Simulation summary

crystal; space group; system; functional; remark; result
orthorhombic Nb11W; Immm; +1.5% strain along [010], no Poisson relaxation; DFT-HSE06; -; density of states within about 0.4 eV of the Fermi level 1.119 states/eV per atom
tetragonal CuGa4AlTe8; P-42m; +1.5% strain applied along the [001] axis; DFT-r2SCAN; -; "median energy of the optical transitions 3.888 eV; energy relative to the unstrained cell 0.836 meV/atom; uniaxial stress, positive in tension 0.598 GPa"
triclinic C4H5IN2O; P-1; at a pressure of 8 GPa; r2SCAN+D3(BJ); -; "longest distance from I to its first shell of neighbours 2.021 Å; change in volume -24.26 %"
tetragonal Mg3NbIr4; I4/mmm; -; mBEEF; doubtful: it includes the strain energy of another functional's geometry; formation energy -0.5 eV/atom